crystal, space group, case, method, remark, substitution energy [eV]
V3CrMn, No. 15, "rhenium incorporated on the manganese sublattice, on 1 of 6 sublattice sites", SOGGA, doubtful: it includes the strain energy of another functional's geometry, -0.04
La2Pd3ZnGe4, C222, "In substituting for Ge (site 2 of 3), 1 in 12", PET-OMat-S (machine-learned potential), -, 0.48
ScZrSnC, P-3m1, "Lu substituting for Sc, 1 in 8", DFT-r2SCAN, -, 0.21
LN-type ZnSnO3, -, "rhenium incorporated on the zinc sublattice, on 1 of 8 sublattice sites", DFT-r2SCAN, doubtful, 3.99